DFT results

Within r²SCAN+rVV10, the band of the rock of CH3 bonded to Si (the highest in wavenumber of 3 such; 3 modes per cell) at the reacting site after the step O-H* + SiMe3Cl → O-SiMe3* + HCl on HfO$_2$($\bar{1}$11) (monoclinic, hydroxylated, terminal OH 2.3/nm², bridging OH 2.3/nm²) (in-plane cell area of 1.3 nm²) (remark: such values missed their lab check in r2SCAN+rVV10; the product may have lower forms) is found to have a harmonic wavenumber of the band's lowest mode of 842 cm-1, a harmonic wavenumber of the band's highest mode of 861 cm-1, a harmonic wavenumber (as seen by a field normal to the surface) of 848 cm-1 and a harmonic wavenumber (as seen by a field parallel to the surface) of 854 cm-1.
the reaction Ti(CH3)Cp2* → TiCp2* + CH3* on Al-terminated Al3Ti(110) was studied in harmonic transition-state theory on r²SCAN+rVV10//rev-vdW-DF2 (remark: the same calculation in rev-vdW-DF2 missed its lab check on barriers; only an estimate, as no saddle converged), where its log10 of the forward rate constant in s⁻¹ (200 °C) equals 11.8, its log10 of the forward rate constant in s⁻¹ (300 °C) equals 12.0 and its log10 of the forward rate constant in s⁻¹ (400 °C) equals 12.1.
Within ωB97M-V/C-PCM//B3LYP-D4, the aqueous cleavage of the Si-Si bond of SiH(GeH3)2-SiH3 (a cluster model of SiGe) by OH⁻ (3 further explicit waters, etchant at 1 mol/L, associative path) (remark: this method missed its lab check) is found to have a Gibbs energy of the reactant complex relative to the separated reactants (25 °C) of 42.1 kJ/mol, a Gibbs energy of the first transition state relative to the separated reactants (Si-O forms, 25 °C) of 43.7 kJ/mol, a Gibbs energy of the first intermediate relative to the separated reactants (adduct, 25 °C) of 14.3 kJ/mol, a Gibbs energy of the second transition state relative to the separated reactants (Si-Si breaks, 25 °C) of 50.8 kJ/mol, a Gibbs energy of the second intermediate relative to the separated reactants (with the bond broken and a new group on the center, 25 °C) of 37.0 kJ/mol and a Gibbs energy of the product complex relative to the separated reactants (25 °C) of -57.4 kJ/mol.
Within PBEsol ΔSCF on r²SCAN+rVV10 geometries, a surface Al atom (bonded to 6 Ru and 3 Al, and to Si of the adsorbate; 0.1 Å below the adsorbate-free surface's top heavy atom; one of 2 alike) beside intact adsorbed SiH3 on clean (110)-oriented RuAl surface (θ = 1.00 nm⁻²) (remark: its lab check passed, but had no case like this; partly dissociated, with a bond stretched by over 18%; its calibration, in a metal, may not carry over; at best metastable, as a reacted form is lower) is found to have a core-level Al 2p3/2 binding energy (from the Fermi level, calibrated to one measured line) of 71.73 eV.
rearranged, initially bare β-Si$_3$N$_4$(0001) with 2.0 N/nm² each replaced by 3 F (surface area of 1.50 nm² per cell) was studied in r²SCAN+rVV10 (remark: a rebuilt layer, which a real surface needn't reach; from a provisional projection), where its mean F-Si ICOHP (added F bonded to 1 Si) equals -9.04 eV and its mean F-Si bond order ICOBI (added F bonded to 1 Si) equals 0.69.
A substitutional oxygen impurity at the nitrogen site in h-boron nitride (at the measured lattice, charge 0, spin 1/2, about Cs symmetry, nucleus: N with 3 B at 1.43 to 1.46 Å, 2.91 Å from the atom with the most spin, mean of 2 alike) was studied in PBEsol on HSE06 geometries, where its isotropic ¹⁴N hyperfine coupling a equals 1.12 MHz, its axial ¹⁴N hyperfine coupling b (A∥ = a + 2b) equals 0.12 MHz, its quadrupole coupling eQVzz/h of ¹⁴N equals 0.22 MHz and its net spin on the atom (in its Voronoi cell) equals 0.004 electrons.
nitrogen incorporated in place of oxygen in an amorphous Ga-Zn-O network (Ga-to-Zn ratio of 5 to 1) (charge -1, as a nitride ion, with N bonded to Ga at 1.80 Å, Ga at 1.83 Å, Ga at 1.87 Å) was studied in DFT (r2SCAN) (remark: a learned potential made the glass), where its highest harmonic wavenumber of the defect's atoms, with the host held equals 809 cm-1 and its Bader charge of that N equals -1.64 e.
Within ωB97M-V//ωB97X-D3(BJ), the gas-phase dissociation Ge(OH)(hfac)⁺ → Ge(OH) + hfac⁺ (rearranged) (hfac: hexafluoroacetylacetonato) (remark: not checked against measurements) is found to have a dissociation energy at 0 K of 5.05 eV.
Within DFT (r2SCAN), an O atom (bonded to 2 In and 1 Ga at 1.89 to 2.13 Å) in amorphous In-Ga-Zn oxide (In:Ga:Zn = 2:3:1) (defect-free, quenched sample 1) (remark: such values missed their lab check; a learned potential made the glass) is found to have a quadrupole coupling C_Q of ¹⁷O of 5.11 MHz and a field-gradient asymmetry η of 0.59.
A Si atom (in C3H9Si; bonded to 3 C, and to O of the surface) of the adsorbed product of the step O-H* + SiMe3(NMe2) → O-SiMe3* + HNMe2 on hydroxylated anatase TiO2(001), with 4.7 terminal OH per nm² (coverage 0.78 per nm²) was studied in r²SCAN ΔSCF on r²SCAN+rVV10 geometries (remark: not checked against measurements; the real surface's full reconstruction is left out; the product may have lower forms), where its core-level Si 2p3/2 binding-energy shift (relative to Si bonded to N and 3 C in gaseous SiMe3(NMe2)) equals 0.10 eV, its initial-state part of the Si 2p3/2 shift (relative to Si bonded to N and 3 C in gaseous SiMe3(NMe2)) equals 1.07 eV and its final-state (screening) part of the Si 2p3/2 shift (relative to Si bonded to N and 3 C in gaseous SiMe3(NMe2)) equals -0.97 eV.
Si substituting for Ni at the coincidence interface of NiAl(110) with bcc Ta(110) (substituting for Ni 1.1 Å from the interface plane, one solute atom per 0.70 nm², matched at 2:3 surface cells, rotated by 0°, Ta strained by 0.1% and 0.1%) was studied in DFT (r2SCAN) (remark: not checked against measurements; an idealized interface, with no sites tried inside the Ta; a lower, rearranged form isn't counted), where its segregation energy from a substitutional site in bulk NiAl (negative if bound) equals -0.81 eV.
Si on Zn's site next to a vacancy of Zn in wurtzite ZnO (space group P63mc) (charge +2, spin 1, about Cs symmetry) was studied in PBEsol on HSE06 geometries, where its net spin on all the O atoms equals 1.72 electrons, its net spin on all the Si atoms equals 0.00 electrons and its net spin on all the Zn atoms equals 0.28 electrons.
Within B2GP-PLYP-D3(BJ)//ωB97X-D3(BJ), the gas-phase dissociative electron attachment e⁻ + Al(hfac) → Al + hfac⁻ (hfac: hexafluoroacetylacetonato) (remark: not checked against measurements) is found to have a thermochemical threshold energy at 0 K of 1.25 eV.
the gas-phase dissociative electron attachment e⁻ + ZnCl(OiPr) → Zn(OiPr) + Cl⁻ was studied in CCSD(T)//ωB97X-D3(BJ) (remark: not checked against measurements), where its thermochemical threshold energy at 0 K equals 1.02 eV.
H_i in an Ru(0001)/a-HfO$_2$/Ru(0001) stack (distance to the outermost electrode plane 1.1 Å, interface 1, sheet density 10.5×10¹³ cm⁻²) was studied in DFT-PBEsol (remark: one site in one model; not checked against measurements), where its formation energy at the electrode's Fermi level (against H2 molecules) equals -0.68 eV.
P on Ru's site at the prismatic ⟨a⟩ edge dislocation in Ru (ruthenium) (space group P6$_3$/mmc) (Burgers vector b = 1/3⟨11-20⟩, dislocation line ∥ [0001], glide plane (1$\bar{1}$00), defect spacing along the line 8.5 Å) was studied in RPBE on PBEsol geometries (remark: the same calculation in r2SCAN missed its lab check in other metals), where its binding energy to the dislocation (positive if they attract) equals 2.14 eV.